Simulation summary

Formula, Symmetry, Case, Theory, Remark, Result
ZrSi₂, Cmcm, spin-orbit: if heavy, DFT-r2SCAN, -, "electrical resistivity due to phonon scattering at room temperature in the direction of highest conductivity (r²SCAN plus any spin-orbit coupling correction) 12.50 μΩ-cm; resistivity anisotropy ρ_max/ρ_min (r2SCAN, with any spin-orbit correction) 2.79; ρ_ph(77 K) from Ziman's formula (r2SCAN, with any SOC correction) 1.39 μΩ-cm; relative increase in electron-phonon resistivity with temperature at room temperature in r²SCAN (spin-orbit correction included, if any) 0.411 % per K; Drude relaxation time at room temperature 20.5 fs; intraband plasma energy at the r2SCAN level 3.74 eV"
In₁₂Cd₁₂CaNa₄, I4̄3m, -, DFT-r2SCAN, -, magnetic moment 0.00 μB/atom
YScO₄, Cm, -, DFT-r2SCAN, -, "r2SCAN-BTE phonon thermal conductivity at room temperature, maximised over all directions 13.73 W/m·K"
TaCrO₄, P4̄2₁m, -, r2SCAN+U, -, magnetic moment 0.00 μB/atom
IrRe₇, P6̄m2, -, DFT-r2SCAN, -, TD-DFT reflectivity R at λ = 58.4 nm 48.6 %; TD-DFT reflectivity R at λ = 30.4 nm 0.39 %; attenuation length at a wavelength of 58.4 nm from time-dependent DFT 3.9 nm; attenuation length at a wavelength of 30.4 nm from time-dependent DFT 31.3 nm
AlGaScN₃, Cc, -, DFT-r2SCAN, without LO-TO splitting, top zone-centre optical mode 710 1/cm
Zr8Re, C2/m, (311) surface, DFT-r2SCAN, -, E_surf 1.76 J/m²
Ti₅Al₂N₃, R3̄m, -, DFT-r2SCAN, -, compression modulus 182 GPa
RuSr₃O₅, P4/mbm, "double counting: following, bands: r2scan, kelvin: 600, wavelength: 633", r2SCAN+DMFT at 600 K with no U on the anions, -, band gap in the paramagnetic state (DMFT optics) 0.0 eV; DMFT reflectance at 633 nm 13 %; optical absorption coefficient α at λ = 633 nm (DMFT) 4.9 per μm; ratio of DMFT to DFT optical spectral weight up to 0.5 eV 75 %; DMFT solar absorptance of a flat metal surface 75 %; DMFT-calculated visible light transmission (VLT) through a 10 nm layer 81 %
PtZrSi, F4̄3m, -, DFT-r2SCAN, -, compression modulus 166 GPa
ordered CsI₀.₅Cl₂.₅, P2₁/m, (010) face, DFT-r2SCAN, -, E_surf 0.09 J/m²
Lu₂CaO₄, Fd3̄m, -, HSEsol, -, heat of formation -3.55 eV per atom